Computed values

normal-density amorphous SiO<sub>2</sub> prepared by bond switching with a single Mo interstitial (charge +1, mean over cells) was studied in DD-PBE0 on r2SCAN geometries (remark: not checked against measurements; the glass is a bond-switching model), where its barrier to migrate 10 Å from its lowest site equals 0.66 eV.
Within DD-PBE0 on r2SCAN geometries, an extra In atom in amorphous Ga2O3 (charge +3, mean over cells) (remark: not checked against measurements; a learned potential made the glass) is found to have a barrier to migrate 10 Å from its lowest site of 2.96 eV.
Within r²SCAN, an extra Pb atom in organosilicate glass (SiCOH) with CH2 as a quarter of its bridges (charge 0, mean over cells) (remark: not checked against measurements; the glass is a bond-switching model; a lower path may be missing) is found to have a barrier to migrate 10 Å from its lowest site of 1.95 eV.
Within r2SCAN+rVV10 on r2SCAN geometries, interstitial La in amorphous CaMgSi<sub>2</sub>O<sub>6</sub> (charge +3, mean over cells) (remark: not checked against measurements; a learned potential made the glass; a lower path may be missing) is found to have a barrier to migrate 10 Å from its lowest site of 3.84 eV.
Within r²SCAN, interstitial Al in amorphous Ta<sub>2</sub>O<sub>5</sub> (charge +3, mean over cells) (remark: not checked against measurements; a learned potential made the glass) is found to have a barrier to migrate 10 Å from its lowest site of 2.48 eV.
interstitial Mo in amorphous Zr<sub>2</sub>Al<sub>2</sub>O<sub>7</sub> (charge +3, mean over cells) was studied in HSE06 on r2SCAN geometries (remark: not checked against measurements; a learned potential made the glass; a lower path may be missing), where its barrier to migrate 10 Å from its lowest site equals 4.84 eV.
a single Al impurity atom in low-density glassy SiO<sub>2</sub> (charge 0, mean over cells) was studied in r²SCAN (remark: not checked against measurements; the glass is a bond-switching model; a saddle is unconfirmed), where its barrier to migrate 10 Å from its lowest site equals 1.98 eV.
Within DD-PBE0 on r2SCAN geometries, an interstitial Fe solute atom in hydrogen-containing amorphous silicon nitride (SiN:H, 20% H) (charge 0, mean over cells) (remark: not checked against measurements; the glass is a bond-switching model; the glass settles at the lowest site, which raises the barrier; a lower path may be missing; the guest binds to a flaw of the glass in some cells) is found to have a barrier to migrate 10 Å from its lowest site of 2.84 eV.
an extra Be atom in organosilicate glass (SiCOH), CH<sub>2</sub> bridge fraction 25% (charge 0, mean over cells) was studied in DD-PBE0 on r2SCAN geometries (remark: not checked against measurements; the glass is a bond-switching model; a lower path may be missing), where its barrier to migrate 10 Å from its lowest site equals 3.15 eV.
interstitial Al in amorphous GeSe (charge +1, mean over cells) was studied in r²SCAN (remark: not checked against measurements; a learned potential made the glass; a lower path may be missing), where its barrier to migrate 10 Å from its lowest site equals 1.88 eV.
Within r²SCAN, an extra Mo atom in amorphous Ge2As3Se5 (charge +1, mean over cells) (remark: not checked against measurements; a learned potential made the glass; the guest binds to a flaw of the glass in some cells) is found to have a barrier to migrate 10 Å from its lowest site of 2.01 eV.
interstitial In in amorphous TiO<sub>2</sub> (charge +3, mean over cells) was studied in r2SCAN+rVV10 on r2SCAN geometries (remark: not checked against measurements; a learned potential made the glass; a lower path may be missing), where its barrier to migrate 10 Å from its lowest site equals 2.80 eV.
Within HSE06 on r2SCAN geometries, an extra In atom in densified amorphous SiO2 (charge +1, mean over cells) (remark: not checked against measurements; the glass is a bond-switching model) is found to have a barrier to migrate 10 Å from its lowest site of 2.43 eV.
an extra Ti atom in amorphous La2O3 (charge +4, mean over cells) was studied in DD-PBE0 on r2SCAN geometries (remark: not checked against measurements; a learned potential made the glass; a saddle is unconfirmed; a lower path may be missing; the glass settles at the lowest site, which raises the barrier), where its barrier to migrate 10 Å from its lowest site equals 8.56 eV.
an extra Co atom in amorphous TiSi2O6 (charge +2, mean over cells) was studied in r²SCAN (remark: not checked against measurements; a learned potential made the glass), where its barrier to migrate 10 Å from its lowest site equals 1.47 eV.